Calculated properties

Crystal & Symmetry & Method & Result \\
\hline
Ti3SiC2 & P63/mmc & r²SCAN & unscreened intraband plasma energy 4.29 eV; lowest of the three principal unscreened plasma energies 4.02 eV; lowest plasmon energy 18.20 eV; solar energy absorption of an opaque layer 46 %; T_lum (film thickness 10 nm) 22 %; hyperbolic bandwidth 0.00 eV \\
Tl3TiCl6 & P21/c & r2SCAN+U+rVV10 & μ_Ti 0.83 Bohr magnetons \\
PrCrO3 & Pnma & r2SCAN+U & energy separation to the next valence band of the same spin 0.00 eV \\
C10H9N & P21/c & r2SCAN+rVV10 & energy separation between the two highest valence bands 0.00 eV \\
BaMnGe & P4/nmm & r²SCAN & mean net atomic charge of Ba from Bader analysis 1.13 e; mean net atomic charge of Mn from Bader analysis 0.50 e; mean net atomic charge of Ge from Bader analysis -1.62 e \\
MgHfNb2N4 & P2/m & r²SCAN & zz component of the Mg electric-field-gradient tensor in its principal axis system -0.25 ×10²¹ V/m²; η of the EFG at Mg 0.69; magnitude of the Mg quadrupole coupling constant 1.19 MHz; highest NQR transition frequency for Mg 0.331 MHz; zz component of the Hf electric-field-gradient tensor in its principal axis system -3.52 ×10²¹ V/m²; η of the EFG at Hf 0.66 \\
RuIr & P-6m2 & r²SCAN & bulk modulus B0 361 GPa \\
CaCu8Sn3 & P3m1 & r²SCAN & absorption cross section per unit volume of a small sphere in water from 400 to 700 nm 14 μm²/μm³; absorption cross section per unit volume of a small sphere in water from 700 to 1350 nm 2.7 μm²/μm³ \\